Calculations on Rb2CeBr2Cl4 (I4/mmm) with r²SCAN+rVV10 yield an energy separation between the two highest valence bands of 0.00 eV.